Simulation summary

Compound	System	Theory	Remark	Carbon–hydrogen bond length [angstrom]	Carbon–oxygen bond length [angstrom]	Vertical distance above the highest heavy atom of the adsorbate-free surface [angstrom]
dried a-SiO2 with strained, exposed Si atoms and 1.4 free OH groups per nm²	C atom (in C8H11O2Si; bonded to 3 H and O; one of 2 alike) of reacted SiPh(OMe)3 (split into C8H11O2Si (on O) and CH3O (on Si)), adsorbed at a surface density of 0.69 × 10¹⁴ per cm²	r2SCAN+rVV10	one small patch, and a learned potential made the glass; the surface is metastable, as it has a lower form; other products may be lower	1.09	1.42	2.0